Simulation summary

crystal; system; theory; remark; Hf 4f7/2 core ionization energy (relative to the vacuum level of the surface with no adsorbate, calibrated using one experimental peak) [eV]
HfO2(001) (monoclinic, clean surface); "surface Hf atom (bonded to 5 O and H, and to C of the adsorbate; 0.8 Å below the adsorbate-free surface's top heavy atom) beside intact adsorbed GaMe3, adsorption density 0.95 nm⁻²"; HSE06 ΔSCF on r2SCAN+rVV10 geometries; "its lab check passed, but had no case like this; the surface is metastable, as it has a lower form; its calibration, in a metal, may not carry over; less sure for a transition metal in a compound"; 22.15